DFT results

transition-state theory with Eckart tunneling on PBE0-D3(BJ)//ωB97X-D3(BJ) run on protonolysis reaction Zn(C2H5)2 + CH3CH(CH3)OH → Zn(CH3CH(CH3)O)(C2H5) + C2H6 in the gas phase (remark: the same calculation in ωB97M-V missed its lab check on rates) finished: log₁₀[k∞(100 °C)/(cm³ molec⁻¹ s⁻¹)] = -22.4, log₁₀[k∞(200 °C)/(cm³ molec⁻¹ s⁻¹)] = -21.1, log₁₀[k∞(300 °C)/(cm³ molec⁻¹ s⁻¹)] = -20.2, log₁₀[k∞(400 °C)/(cm³ molec⁻¹ s⁻¹)] = -19.6
transition-state theory with Eckart tunneling on ωB97M-V//ωB97X-D3(BJ) run on the gas-phase ligand exchange SiHCl3 + SiH3N(CH3)2 → SiHCl2N(CH3)2 + SiH3Cl (remark: not checked against measurements; part of the path wasn't followed, so the barrier may be higher) finished: log₁₀[k∞(100 °C)/(cm³ molec⁻¹ s⁻¹)] = -23.1, log₁₀[k∞(200 °C)/(cm³ molec⁻¹ s⁻¹)] = -21.6, log₁₀[k∞(300 °C)/(cm³ molec⁻¹ s⁻¹)] = -20.6, log₁₀[k∞(400 °C)/(cm³ molec⁻¹ s⁻¹)] = -19.8
transition-state theory with Eckart tunneling on PW6B95-D3(BJ)//ωB97X-D3(BJ) run on gas-phase formation of Si2H6 and HI from SiH3I and SiH4 by silylation (remark: not checked against measurements) finished: log₁₀[k∞(100 °C)/(cm³ molec⁻¹ s⁻¹)] = -41.0, log₁₀[k∞(200 °C)/(cm³ molec⁻¹ s⁻¹)] = -34.8, log₁₀[k∞(300 °C)/(cm³ molec⁻¹ s⁻¹)] = -30.8, log₁₀[k∞(400 °C)/(cm³ molec⁻¹ s⁻¹)] = -27.9
transition-state theory with Eckart tunneling on ωB97M-V//ωB97X-D3(BJ) run on addition WOF4(g) + HCl(g) → W(OH)ClF4(g) (remark: not checked against measurements; may be far slower at low pressure) finished: log₁₀[k∞(100 °C)/(cm³ molec⁻¹ s⁻¹)] = -24.9, log₁₀[k∞(200 °C)/(cm³ molec⁻¹ s⁻¹)] = -22.5, log₁₀[k∞(300 °C)/(cm³ molec⁻¹ s⁻¹)] = -20.8, log₁₀[k∞(400 °C)/(cm³ molec⁻¹ s⁻¹)] = -19.6
transition-state theory with Eckart tunneling on PBE0-D3(BJ)//ωB97X-D3(BJ) run on exchange reaction SiBr4(g) + SiH3N(CH3)2(g) → SiBr3N(CH3)2(g) + SiH3Br(g) (remark: not checked against measurements; part of the path wasn't followed, so the barrier may be higher) finished: log₁₀[k∞(100 °C)/(cm³ molec⁻¹ s⁻¹)] = -25.9, log₁₀[k∞(200 °C)/(cm³ molec⁻¹ s⁻¹)] = -23.8, log₁₀[k∞(300 °C)/(cm³ molec⁻¹ s⁻¹)] = -22.4, log₁₀[k∞(400 °C)/(cm³ molec⁻¹ s⁻¹)] = -21.4
transition-state theory with Eckart tunneling on PW6B95-D3(BJ)//ωB97X-D3(BJ) run on gas-phase oxidative addition Rh(C2H4)Cp + NH3 → RhH(C2H4)(NH2)Cp (remark: the same calculation in ωB97M-V missed its lab check on rates; may be far slower at low pressure) finished: log₁₀[k∞(100 °C)/(cm³ molec⁻¹ s⁻¹)] = -19.0, log₁₀[k∞(200 °C)/(cm³ molec⁻¹ s⁻¹)] = -17.9, log₁₀[k∞(300 °C)/(cm³ molec⁻¹ s⁻¹)] = -17.1, log₁₀[k∞(400 °C)/(cm³ molec⁻¹ s⁻¹)] = -16.5
transition-state theory with Eckart tunneling on r²SCAN-D4//ωB97X-D3(BJ) run on Al(CH3)3 + HCOOH → Al(HCOO)(CH3)2 + CH4 (gas-phase protonolysis) (remark: the same calculation in ωB97M-V missed its lab check on rates; in ωB97M-V at 300 °C it's limited by collisions, so only an upper bound; overstated, as the saddle lies below the reactants) finished: log₁₀[k∞(100 °C)/(cm³ molec⁻¹ s⁻¹)] = -9.4, log₁₀[k∞(200 °C)/(cm³ molec⁻¹ s⁻¹)] = -9.3, log₁₀[k∞(300 °C)/(cm³ molec⁻¹ s⁻¹)] = -9.3, log₁₀[k∞(400 °C)/(cm³ molec⁻¹ s⁻¹)] = -9.3
transition-state theory with Eckart tunneling on ωB97M-V//ωB97X-D3(BJ) run on the gas-phase reaction Hf(CH3O)3Cp + cyclo[OSiH2OSiH2] → Hf(OSiH2OSiH2OCH3)(CH3O)2Cp, second reactant: a molecular model of a siloxane ring of two Si; surface modeled: silica (remark: not checked against measurements; in ωB97M-V at 300 °C it's limited by collisions, so only an upper bound; overstated, as the saddle lies below the reactants) finished: log₁₀[k∞(100 °C)/(cm³ molec⁻¹ s⁻¹)] = -9.6, log₁₀[k∞(200 °C)/(cm³ molec⁻¹ s⁻¹)] = -9.5, log₁₀[k∞(300 °C)/(cm³ molec⁻¹ s⁻¹)] = -9.5, log₁₀[k∞(400 °C)/(cm³ molec⁻¹ s⁻¹)] = -9.5
transition-state theory with Eckart tunneling on PW6B95-D3(BJ)//ωB97X-D3(BJ) run on the gas-phase ligand exchange Rh(CH2CHCHCH2)Cp + AlH3 → RhH(CH2CHCHCH2) + AlH2Cp (remark: not checked against measurements; in ωB97M-V at 300 °C it's limited by the products' separation, so only an upper bound; one step's saddle wasn't found in DFT) finished: log₁₀[k∞(100 °C)/(cm³ molec⁻¹ s⁻¹)] = -27.5, log₁₀[k∞(200 °C)/(cm³ molec⁻¹ s⁻¹)] = -23.1, log₁₀[k∞(300 °C)/(cm³ molec⁻¹ s⁻¹)] = -20.2, log₁₀[k∞(400 °C)/(cm³ molec⁻¹ s⁻¹)] = -18.2
transition-state theory with Eckart tunneling on PW6B95-D3(BJ)//ωB97X-D3(BJ) run on gas-phase reaction MoO2Cl2 + C6H5OH → MoO(OC6H5)(OH)Cl2, second reactant: a molecular model of a phenolic hydroxyl; surface modeled: an oxidised carbon mask, or a resist (remark: not checked against measurements) finished: log₁₀[k∞(100 °C)/(cm³ molec⁻¹ s⁻¹)] = -24.9, log₁₀[k∞(200 °C)/(cm³ molec⁻¹ s⁻¹)] = -23.1, log₁₀[k∞(300 °C)/(cm³ molec⁻¹ s⁻¹)] = -21.8, log₁₀[k∞(400 °C)/(cm³ molec⁻¹ s⁻¹)] = -20.9
transition-state theory with Eckart tunneling on PW6B95-D3(BJ)//ωB97X-D3(BJ) run on vapor-phase oxidative addition (OA) step PtCl2(CO)2 + CH4 → PtH(CH3)Cl2(CO)2 (remark: the same calculation in ωB97M-V missed its lab check on rates; may be far slower at low pressure) finished: log₁₀[k∞(100 °C)/(cm³ molec⁻¹ s⁻¹)] = -44.3, log₁₀[k∞(200 °C)/(cm³ molec⁻¹ s⁻¹)] = -37.5, log₁₀[k∞(300 °C)/(cm³ molec⁻¹ s⁻¹)] = -33.1, log₁₀[k∞(400 °C)/(cm³ molec⁻¹ s⁻¹)] = -29.9
transition-state theory with Eckart tunneling on ωB97M-V//ωB97X-D3(BJ) run on exchange reaction WOF4(g) + AlH3(g) → WH(O)F3(g) + AlH2F(g) (remark: not checked against measurements; in ωB97M-V at 300 °C it's limited by collisions, so only an upper bound; overstated, as the saddle lies below the reactants) finished: log₁₀[k∞(100 °C)/(cm³ molec⁻¹ s⁻¹)] = -9.4, log₁₀[k∞(200 °C)/(cm³ molec⁻¹ s⁻¹)] = -9.3, log₁₀[k∞(300 °C)/(cm³ molec⁻¹ s⁻¹)] = -9.3, log₁₀[k∞(400 °C)/(cm³ molec⁻¹ s⁻¹)] = -9.2
transition-state theory with Eckart tunneling on ωB97M-V//ωB97X-D3(BJ) run on SiH2Cl2 + (CH3)3CNH2 → SiH2ClNHC(CH3)3 + HCl (gas-phase protonolysis) (remark: this method missed its lab check on rates) finished: log₁₀[k∞(100 °C)/(cm³ molec⁻¹ s⁻¹)] = -17.6, log₁₀[k∞(200 °C)/(cm³ molec⁻¹ s⁻¹)] = -17.1, log₁₀[k∞(300 °C)/(cm³ molec⁻¹ s⁻¹)] = -16.8, log₁₀[k∞(400 °C)/(cm³ molec⁻¹ s⁻¹)] = -16.5
transition-state theory with Eckart tunneling on r²SCAN-D4//ωB97X-D3(BJ) run on addition OsO4(g) + CH4(g) → OsO2(CH3O)(OH)(g) (remark: not checked against measurements; may be far slower at low pressure) finished: log₁₀[k∞(100 °C)/(cm³ molec⁻¹ s⁻¹)] = -35.3, log₁₀[k∞(200 °C)/(cm³ molec⁻¹ s⁻¹)] = -30.5, log₁₀[k∞(300 °C)/(cm³ molec⁻¹ s⁻¹)] = -27.3, log₁₀[k∞(400 °C)/(cm³ molec⁻¹ s⁻¹)] = -25.0
transition-state theory with Eckart tunneling on CCSD(T)//ωB97X-D3(BJ) run on Zn(CH3)2 + CH3OH → Zn(CH3O)(CH3) + CH4 (gas-phase protonolysis) (remark: the same calculation in ωB97M-V missed its lab check on rates; its basis overbinds saddles with such heavy atoms, so the barrier is probably too low) finished: log₁₀[k∞(100 °C)/(cm³ molec⁻¹ s⁻¹)] = -21.4, log₁₀[k∞(200 °C)/(cm³ molec⁻¹ s⁻¹)] = -19.8, log₁₀[k∞(300 °C)/(cm³ molec⁻¹ s⁻¹)] = -18.6, log₁₀[k∞(400 °C)/(cm³ molec⁻¹ s⁻¹)] = -17.7
transition-state theory with Eckart tunneling on r²SCAN-D4//ωB97X-D3(BJ) run on the gas-phase ligand exchange Rh(CH2CHCH2)3 + SiH2Cl2 → RhH(CH2CHCH2)2 + SiHCl2CH2CHCH2 (remark: not checked against measurements; part of the path wasn't followed, so the barrier may be higher) finished: log₁₀[k∞(100 °C)/(cm³ molec⁻¹ s⁻¹)] = -26.3, log₁₀[k∞(200 °C)/(cm³ molec⁻¹ s⁻¹)] = -24.0, log₁₀[k∞(300 °C)/(cm³ molec⁻¹ s⁻¹)] = -22.5, log₁₀[k∞(400 °C)/(cm³ molec⁻¹ s⁻¹)] = -21.4
transition-state theory with Eckart tunneling on PBE0-D3(BJ)//ωB97X-D3(BJ) run on gas-phase ligand exchange Mo(CH2CHCH2)Cp(CO)2 + AlH3 → MoH(CH2CHCH2)(CO)2 + AlH2Cp (remark: not checked against measurements; in ωB97M-V at 300 °C it's limited by the products' separation, so only an upper bound) finished: log₁₀[k∞(100 °C)/(cm³ molec⁻¹ s⁻¹)] = -33.7, log₁₀[k∞(200 °C)/(cm³ molec⁻¹ s⁻¹)] = -27.8, log₁₀[k∞(300 °C)/(cm³ molec⁻¹ s⁻¹)] = -24.0, log₁₀[k∞(400 °C)/(cm³ molec⁻¹ s⁻¹)] = -21.3
transition-state theory with Eckart tunneling on PW6B95-D3(BJ)//ωB97X-D3(BJ) run on addition MoO2Br2(g) + H2(g) → Mo(OH)2Br2(g) (remark: not checked against measurements; needs a change of spin, so may be far slower; may be far slower at low pressure; a path in another spin may be far faster) finished: log10 of the singlet-channel high-pressure limiting rate coefficient in cm³ molecule⁻¹ s⁻¹ at 100 °C = -39.6, log10 of the singlet-channel high-pressure limiting rate coefficient in cm³ molecule⁻¹ s⁻¹ at 200 °C = -34.9, log10 of the singlet-channel high-pressure limiting rate coefficient in cm³ molecule⁻¹ s⁻¹ at 300 °C = -31.2, log10 of the singlet-channel high-pressure limiting rate coefficient in cm³ molecule⁻¹ s⁻¹ at 400 °C = -28.5
transition-state theory with Eckart tunneling on PW6B95-D3(BJ)//ωB97X-D3(BJ) run on abstraction reaction CuCl(g) + SiH3(g) → Cu(g) + SiH3Cl(g) (remark: not checked against measurements; in ωB97M-V at 300 °C it's limited by collisions, so only an upper bound; overstated, as the saddle lies below the reactants) finished: log₁₀[k∞(100 °C)/(cm³ molec⁻¹ s⁻¹)] = -9.3, log₁₀[k∞(200 °C)/(cm³ molec⁻¹ s⁻¹)] = -9.3, log₁₀[k∞(300 °C)/(cm³ molec⁻¹ s⁻¹)] = -9.3, log₁₀[k∞(400 °C)/(cm³ molec⁻¹ s⁻¹)] = -9.2
transition-state theory with Eckart tunneling on ωB97M-V//ωB97X-D3(BJ) run on vapor-phase oxidative addition (OA) step CuCl + HI → CuHClI (remark: this method missed its lab check on rates; needs a change of spin, so may be far slower; may be far slower at low pressure; a path in another spin may be far faster) finished: log10 of the high-pressure rate constant k∞ (cm³ molecule⁻¹ s⁻¹) on the triplet potential energy surface at T = 100 °C = -44.3, log10 of the high-pressure rate constant k∞ (cm³ molecule⁻¹ s⁻¹) on the triplet potential energy surface at T = 200 °C = -37.2, log10 of the high-pressure rate constant k∞ (cm³ molecule⁻¹ s⁻¹) on the triplet potential energy surface at T = 300 °C = -32.6, log10 of the high-pressure rate constant k∞ (cm³ molecule⁻¹ s⁻¹) on the triplet potential energy surface at T = 400 °C = -29.4
transition-state theory with Eckart tunneling on ωB97M-V//ωB97X-D3(BJ) run on gas-phase formation of Al(SiHCl2)(CH3)Cl and CH4 from Al(CH3)2Cl and SiH2Cl2 by silylation (remark: not checked against measurements) finished: log₁₀[k∞(100 °C)/(cm³ molec⁻¹ s⁻¹)] = -35.1, log₁₀[k∞(200 °C)/(cm³ molec⁻¹ s⁻¹)] = -30.9, log₁₀[k∞(300 °C)/(cm³ molec⁻¹ s⁻¹)] = -28.0, log₁₀[k∞(400 °C)/(cm³ molec⁻¹ s⁻¹)] = -26.0
transition-state theory with Eckart tunneling on PW6B95-D3(BJ)//ωB97X-D3(BJ) run on gas-phase reaction Ru(dmbd)(CO)2 + Si(OH)(NH2)3 → RuH(OSi(NH2)3)(dmbd)(CO)2, second reactant: a molecular model of a silanol on nitride; surface modeled: silicon nitride; dmbd: 2,3-dimethylbutadiene (remark: not checked against measurements; part of the path wasn't followed, so the barrier may be higher) finished: log₁₀[k∞(100 °C)/(cm³ molec⁻¹ s⁻¹)] = -28.6, log₁₀[k∞(200 °C)/(cm³ molec⁻¹ s⁻¹)] = -26.2, log₁₀[k∞(300 °C)/(cm³ molec⁻¹ s⁻¹)] = -24.5, log₁₀[k∞(400 °C)/(cm³ molec⁻¹ s⁻¹)] = -23.4
transition-state theory with Eckart tunneling on PW6B95-D3(BJ)//ωB97X-D3(BJ) run on gas-phase oxidative addition Ru(cod)(CO)2 + H2 → RuH2(cod)(CO)2, cod: 1,5-cyclooctadiene (remark: the same calculation in ωB97M-V missed its lab check on rates; in ωB97M-V at 300 °C it's limited by collisions, so only an upper bound; overstated, as the saddle lies below the reactants; may be far slower at low pressure) finished: log₁₀[k∞(100 °C)/(cm³ molec⁻¹ s⁻¹)] = -8.8, log₁₀[k∞(200 °C)/(cm³ molec⁻¹ s⁻¹)] = -8.9, log₁₀[k∞(300 °C)/(cm³ molec⁻¹ s⁻¹)] = -9.3, log₁₀[k∞(400 °C)/(cm³ molec⁻¹ s⁻¹)] = -9.7
transition-state theory with Eckart tunneling on ωB97M-V//ωB97X-D3(BJ) run on exchange reaction IrF6(g) + SiCl4(g) → IrClF5(g) + SiCl3F(g) (remark: not checked against measurements; strong spin-orbit coupling is left out) finished: log₁₀[k∞(100 °C)/(cm³ molec⁻¹ s⁻¹)] = -27.9, log₁₀[k∞(200 °C)/(cm³ molec⁻¹ s⁻¹)] = -24.8, log₁₀[k∞(300 °C)/(cm³ molec⁻¹ s⁻¹)] = -22.7, log₁₀[k∞(400 °C)/(cm³ molec⁻¹ s⁻¹)] = -21.3
transition-state theory with Eckart tunneling on ωB97M-V//ωB97X-D3(BJ) run on gas-phase ligand exchange SiH3N(CH3)2 + AlH3 → SiH4 + AlH2(N(CH3)2) (remark: not checked against measurements; overstated, as the saddle lies below the reactants) finished: log₁₀[k∞(100 °C)/(cm³ molec⁻¹ s⁻¹)] = -9.5, log₁₀[k∞(200 °C)/(cm³ molec⁻¹ s⁻¹)] = -10.1, log₁₀[k∞(300 °C)/(cm³ molec⁻¹ s⁻¹)] = -10.8, log₁₀[k∞(400 °C)/(cm³ molec⁻¹ s⁻¹)] = -11.2
transition-state theory with Eckart tunneling on PW6B95-D3(BJ)//ωB97X-D3(BJ) run on the gas-phase reaction HfCp2Cl2 + Si(OH)2(OSiH3)2 → Hf(OSi(OH)(OSiH3)2)CpCl2 + CpH, second reactant: a molecular model of a geminal silanol; surface modeled: silica (remark: not checked against measurements) finished: log₁₀[k∞(100 °C)/(cm³ molec⁻¹ s⁻¹)] = -23.2, log₁₀[k∞(200 °C)/(cm³ molec⁻¹ s⁻¹)] = -22.1, log₁₀[k∞(300 °C)/(cm³ molec⁻¹ s⁻¹)] = -21.4, log₁₀[k∞(400 °C)/(cm³ molec⁻¹ s⁻¹)] = -20.8
transition-state theory with Eckart tunneling on ωB97M-V//ωB97X-D3(BJ) run on gas-phase protolysis Al(CH3CH(CH3)O)(CH3)2 + HCOOH → Al(CH3CH(CH3)O)(HCOO)(CH3) + CH4 (remark: this method missed its lab check on rates; overstated, as the saddle lies below the reactants) finished: log₁₀[k∞(100 °C)/(cm³ molec⁻¹ s⁻¹)] = -9.4, log₁₀[k∞(200 °C)/(cm³ molec⁻¹ s⁻¹)] = -9.7, log₁₀[k∞(300 °C)/(cm³ molec⁻¹ s⁻¹)] = -10.6, log₁₀[k∞(400 °C)/(cm³ molec⁻¹ s⁻¹)] = -11.3
transition-state theory with Eckart tunneling on ωB97M-V//ωB97X-D3(BJ) run on gas-phase oxidative addition Ir(C2H4)(acac) + NH3 → IrH(C2H4)(acac)(NH2), acac: acetylacetonate (remark: this method missed its lab check on rates; overstated, as the saddle lies below the reactants; may be far slower at low pressure; the pair may be trapped as a complex) finished: log₁₀[k∞(100 °C)/(cm³ molec⁻¹ s⁻¹)] = -9.3, log₁₀[k∞(200 °C)/(cm³ molec⁻¹ s⁻¹)] = -9.3, log₁₀[k∞(300 °C)/(cm³ molec⁻¹ s⁻¹)] = -9.5, log₁₀[k∞(400 °C)/(cm³ molec⁻¹ s⁻¹)] = -9.9
transition-state theory with Eckart tunneling on ωB97M-V//ωB97X-D3(BJ) run on the gas-phase abstraction Ru(chd)(CO)3 + H → Ru(cyclo[CH2CHCHCHCHCH])(CO)3 + H2, chd: 1,3-cyclohexadiene (remark: not checked against measurements) finished: log₁₀[k∞(100 °C)/(cm³ molec⁻¹ s⁻¹)] = -12.7, log₁₀[k∞(200 °C)/(cm³ molec⁻¹ s⁻¹)] = -12.2, log₁₀[k∞(300 °C)/(cm³ molec⁻¹ s⁻¹)] = -11.9, log₁₀[k∞(400 °C)/(cm³ molec⁻¹ s⁻¹)] = -11.6
transition-state theory with Eckart tunneling on ωB97M-V//ωB97X-D3(BJ) run on gas-phase reaction HCl + Si(OCH3)(OSiH3)3 → Si(OH)(OSiH3)3 + CH3Cl, second reactant: a molecular model of a methoxy group; surface modeled: silica (remark: not checked against measurements) finished: log₁₀[k∞(100 °C)/(cm³ molec⁻¹ s⁻¹)] = -46.2, log₁₀[k∞(200 °C)/(cm³ molec⁻¹ s⁻¹)] = -39.4, log₁₀[k∞(300 °C)/(cm³ molec⁻¹ s⁻¹)] = -34.8, log₁₀[k∞(400 °C)/(cm³ molec⁻¹ s⁻¹)] = -31.6
transition-state theory with Eckart tunneling on r²SCAN-D4//ωB97X-D3(BJ) run on exchange reaction BBr3(g) + SiH2Cl2(g) → BBr2Cl(g) + SiH2BrCl(g) (remark: not checked against measurements) finished: log₁₀[k∞(100 °C)/(cm³ molec⁻¹ s⁻¹)] = -30.3, log₁₀[k∞(200 °C)/(cm³ molec⁻¹ s⁻¹)] = -27.0, log₁₀[k∞(300 °C)/(cm³ molec⁻¹ s⁻¹)] = -24.8, log₁₀[k∞(400 °C)/(cm³ molec⁻¹ s⁻¹)] = -23.3
transition-state theory with Eckart tunneling on PW6B95-D3(BJ)//ωB97X-D3(BJ) run on the gas-phase ligand exchange TiCpCl3 + AlH3 → TiHCpCl2 + AlH2Cl (remark: not checked against measurements; in ωB97M-V at 300 °C it's limited by collisions, so only an upper bound; overstated, as the saddle lies below the reactants) finished: log₁₀[k∞(100 °C)/(cm³ molec⁻¹ s⁻¹)] = -9.4, log₁₀[k∞(200 °C)/(cm³ molec⁻¹ s⁻¹)] = -9.3, log₁₀[k∞(300 °C)/(cm³ molec⁻¹ s⁻¹)] = -9.3, log₁₀[k∞(400 °C)/(cm³ molec⁻¹ s⁻¹)] = -9.5